{"formula": "interstitial oxygen near the HfSiO4/Si(001) heterointerface", "case": "7.1 Å into the amorphous HfSiO4 from interface 2, the lower (001) face of Si against HfSiO4, bonded to 1 Hf + 1 O at charge 0, bonded to 1 Hf + 1 Si at charge -2", "xc": "r2SCAN", "remark": "one site in one model; one charge is only metastable; the same calculation in HSE06 missed its lab check", "thermodynamic charge-state transition energy (0/-2) from the top of the silicon valence band [eV]": -1.80}
{"formula": "silicon vacancy (V_Si) in the vicinity of the Si(111)-Si3N4 interface", "case": "Si side of interface 1, 7.0 Å in, site bound to 4 Si", "xc": "HSE06", "remark": "one site in one model; one charge is only metastable; this method missed its lab check", "thermodynamic charge-state transition energy (+2/+1) from the top of the silicon valence band [eV]": -0.10, "thermodynamic transition level (+2/+1), energy below the conduction band minimum of Si [eV]": 1.23, "defect level (+2/+1) above EV of a-Si3N4 [eV]": 1.34, "trap depth below the conduction band of amorphous Si3N4, +2/+1 transition [eV]": 3.11, "thermodynamic charge-state transition energy (+1/0) from the top of the silicon valence band [eV]": -0.07, "thermodynamic transition level (+1/0), energy below the conduction band minimum of Si [eV]": 1.20}
{"formula": "B_Si–H near the SiO2-on-Si(001) interface, model 3", "case": "distance from interface 1 into the Si: 3.5 Å", "xc": "r2SCAN", "remark": "one site in one model; the same calculation in HSE06 missed its lab check", "thermodynamic charge-state transition energy (0/-1) from the top of the silicon valence band [eV]": 0.68}
{"formula": "silicon vacancy (V_Si) in the vicinity of the Si(001)-Si4O5N2 interface", "case": "distance from interface 1 into the Si: 1.0 Å", "xc": "TASK", "remark": "one site in one model; one charge is only metastable; its rebonding leaves an atom further out short of a bond; the same calculation in HSE06 missed its lab check", "thermodynamic charge-state transition energy (+2/+1) from the top of the silicon valence band [eV]": -0.50}
{"formula": "silicon vacancy (V_Si) in the vicinity of the Si(001)-HfO2 interface", "case": "0.3 Å into the Si from interface 2, the lower (001) face of Si against HfO2, at a site bonded to 2 O + 2 Si", "xc": "TASK", "remark": "one site in one model; one charge is only metastable; the defect moves or rebonds away from this site; includes a wider rearrangement of the stack; the same calculation in HSE06 missed its lab check", "thermodynamic charge-state transition energy (+2/+1) from the top of the silicon valence band [eV]": 1.40, "thermodynamic charge-state transition energy (+1/0) from the top of the silicon valence band [eV]": -1.21}